Calculated properties

When the (10-10) surface of C14 CeOs2 (space group P63/mmc) (4.6 Å film) is calculated with DFT (r2SCAN), the average distance from each atom to its closest neighbor is 2.690 Å, the height difference between the highest and lowest nuclei in the film is 3.368 Å and the min. internuclear distance is 2.368 Å.

We ran DFT (PBEsol) on a neutral O interstitial in TiCu2Ge (space group P4/mmm) (32-atom cell) and found that its electronic density of states near the Fermi level (within about 0.4 eV) is 0.477 states/eV per atom.

We ran DFT-LDA on the (100) surface of BaAgGaGe2 (space group I-4m2) (9.2 Å film) and found that its work function is 3.5 eV.

When the neutral Zr vacancy (site 2 of 5) in intermetallic HfZr12Al3 (space group P4/mmm) (32 atoms/cell) is calculated with HSEsol, the electronic density of states near the Fermi level (within about 0.4 eV) is 0.795 states/eV per atom.